DFT (r2SCAN) gives In-site Pb in InGa2As3 in No. 20 (1 in 4) (remark: doubtful) a substitution energy E_sub of 1.42 eV.
PET-OMAD-S (machine-learned potential) predicts that Ge-site C (site 5 of 5) in Sn3Ge5Si4 in No. 8 (1 in 15) has a substitution energy E_sub of 1.78 eV.
DFT (r2SCAN) predicts that Zr-site Hf (site 2 of 2) in Y4Zr3O12 in No. 2 (1 in 6) (remark: doubtful: two programs disagree under PBEsol) has a substitution energy E_sub of -0.15 eV.
hybrid DFT (HSE06) predicts that Pt-site Au in NbPt2 in No. 71 (1 in 18) (remark: doubtful: it includes the strain energy of another functional's geometry) has a substitution energy E_sub of 1.05 eV.
r²SCAN+D3(BJ) gives Bi substituting for Hf (next to 6 Te) in Hf2ZrSeTe5 in P3m1 (1 in 8) a substitution energy E_sub of 3.21 eV.
hybrid DFT (HSE06) predicts that Te-site P in InTeS in No. 63 (1 in 12) has a substitution energy E_sub of 0.37 eV.
DFT-PBEsol gives P substituting for Ge (site 5 of 6) in Ge6C in C2/m (1 in 24) a substitution energy E_sub of 0.00 eV.
rVV10 predicts that Sb-site Ge in Sn2Sb2Se5 in No. 164 (1 in 8) has a substitution energy E_sub of 0.12 eV.
r²SCAN+D3(BJ)-ATM gives C-site Si in YRhBC in No. 129 (1 in 8) (remark: doubtful) a substitution energy E_sub of 0.26 eV.
DFT-PBEsol gives Te-site S in Zr6RuTe2 in No. 157 (1 in 6) a substitution energy E_sub of -0.69 eV.
DFT-PBEsol predicts that S substituting for O in La3GaO in R-3m (1 in 7) has a substitution energy E_sub of 3.28 eV.
DFT-PBEsol gives Al substituting for In (site 1 of 2) in CdIn2S2Se2 in C2 (1 in 10) a substitution energy E_sub of -1.04 eV.
DFT-PBEsol predicts that Ca substituting for Mg (site 2 of 2) in Mg3Sc9O2 in P-3m1 (1 in 6) has a substitution energy E_sub of 1.66 eV.
SCAN gives Bi-site Sb (site 2 of 2) in β-BiTaO4 (1 in 4) (remark: doubtful: it includes the strain energy of another functional's geometry) a substitution energy E_sub of 0.12 eV.
rVV10 predicts that Sb substituting for Bi (site 1 of 2) in BiS2 in C2/m (1 in 12) has a substitution energy E_sub of 0.28 eV.
optB88-vdW gives Cl substituting for Se (site 1 of 3) in BaYBSe4 in P21/m (1 in 16) (remark: doubtful: it includes the strain energy of another functional's geometry) a substitution energy E_sub of -0.45 eV.
hybrid DFT (HSE06) predicts that Ga-site Si (site 2 of 3) in La2NiGa8 in No. 65 (1 in 24) (remark: doubtful: it includes the strain energy of another functional's geometry) has a substitution energy E_sub of 0.49 eV.
hybrid DFT (HSE06) gives Ge-site Al in a sheet of SnGeTe3 (1 in 6) a substitution energy E_sub of -0.58 eV.
DFT-PBEsol predicts that Ga-site In in Nb2GaC in No. 166 (1 in 7) has a substitution energy E_sub of 0.45 eV.
DFT (LDA) gives Al-site Si (site 1 of 2) in Sc3In2Al3N8 in No. 10 (1 in 6) (remark: doubtful: it includes the strain energy of another functional's geometry) a substitution energy E_sub of 2.01 eV.
SevenNet-0 (machine-learned potential) predicts that Au-site Zn (6-fold site) in Au7InSn2Sb2 in No. 69 (1 in 14) has a substitution energy E_sub of 0.17 eV.
DFT-PBEsol gives Al substituting for Si in Ba2PtSi in Amm2 (1 in 8) a substitution energy E_sub of 0.71 eV.
BEEF-vdW predicts that Se-site Br in SbSeCl in No. 186 (1 in 18) (remark: doubtful) has a substitution energy E_sub of 0.04 eV.
DFT (r2SCAN) gives Al-site Ga in Sr2AlO3H in No. 107 (1 in 9) a substitution energy E_sub of 2.96 eV.
hybrid DFT (HSE06) gives Zn substituting for Ga in a sheet of GaBNP (1 in 8) (remark: doubtful: it includes the strain energy of another functional's geometry) a substitution energy E_sub of 1.63 eV.
DFT-PBEsol predicts that Co-site Rh (site 2 of 4) in TaNb2MoCo8 in No. 156 (1 in 24) has a substitution energy E_sub of 0.00 eV.
DFT (r2SCAN) gives vanadium-site Ta in NbVS5 in No. 11 (1 in 4) (remark: doubtful: it includes the strain energy of another functional's geometry) a substitution energy E_sub of -1.70 eV.
r²SCAN+D3(BJ)-ATM gives P substituting for Te (site 2 of 2) in Ag2Ga2SeTe3 in C2 (1 in 12) a substitution energy E_sub of 0.97 eV.
DFT-PBEsol predicts that Cl substituting for O (site 3 of 3) in LaO2 in P-1 (1 in 18) has a substitution energy E_sub of -0.52 eV.
r²SCAN+SOC gives Al-site Zn in Nb6PtAl in No. 200 (1 in 4) a substitution energy E_sub of 0.75 eV.
OFR2 gives W-site Hf in ZrNbW4 in No. 216 (1 in 16) (remark: doubtful: it includes the strain energy of another functional's geometry) a substitution energy E_sub of 0.26 eV.
r²SCAN+rVV10 gives Fe-site Ni in CsCl-type FeSi (1 in 16) a substitution energy E_sub of 0.54 eV.